{"formula": "trigonal Sn3Ge2Si3", "sg": "#156", "xc": "MACE-MPA-0 (machine-learned potential)", "bulk modulus [GPa]": 58}
{"formula": "AuSb3O6", "sg": "P2/m", "xc": "WC", "bulk modulus [GPa]": 89}
{"formula": "HfPd5Al4", "sg": "P4/mmm", "xc": "PBEsol", "bulk modulus [GPa]": 169}
{"formula": "ScZr2Cu3Al3", "sg": "Amm2", "xc": "PET-MAD-S 1.6 (machine-learned potential)", "bulk modulus [GPa]": 110}
{"formula": "Ta2TiVC3", "sg": "Cm", "xc": "PET-OMat-S (machine-learned potential)", "bulk modulus [GPa]": 223}
{"formula": "GaSb", "sg": "F-43m", "case": "on the lattice of InSb", "xc": "PET-OMat-S (machine-learned potential)", "bulk modulus [GPa]": 16, "lab value": "unstrained GaSb (4-coordinated, F-43m): bulk modulus 56.1 GPa"}
{"formula": "rhombohedral MgZn4S2Se3", "sg": "#160", "xc": "PET-OMat-S (machine-learned potential)", "bulk modulus [GPa]": 58}
{"formula": "Fe3In", "sg": "P63/mmc", "xc": "SevenNet-0 (machine-learned potential)", "bulk modulus [GPa]": 98}
{"formula": "SrPtSn3", "sg": "I4mm", "xc": "PET-OMat-S (machine-learned potential)", "bulk modulus [GPa]": 62}
{"formula": "monoclinic Mg4ZnSeTe4", "sg": "#8", "xc": "PBEsol", "bulk modulus [GPa]": 40}
{"formula": "rhombohedral Sn3Cu2AgS8", "sg": "#166", "xc": "PET-OMat-S (machine-learned potential)", "bulk modulus [GPa]": 50}
{"formula": "hexagonal Ga4SiC4", "sg": "#186", "case": "at the lattice parameters of Al4SiC4", "xc": "r²SCAN", "bulk modulus [GPa]": 216}
{"formula": "orthorhombic Zr2TaVGe2", "sg": "#71", "xc": "PBEsol", "bulk modulus [GPa]": 161}
{"formula": "monoclinic TiMoPd4", "sg": "#12", "xc": "r²SCAN", "bulk modulus [GPa]": 211}
{"formula": "orthorhombic TiTaRh5Pt", "sg": "#25", "xc": "PET-OMat-S (machine-learned potential)", "bulk modulus [GPa]": 236}
{"formula": "tetragonal Mn2RuGaN", "sg": "#123", "xc": "PET-OMat-S (machine-learned potential)", "bulk modulus [GPa]": 166}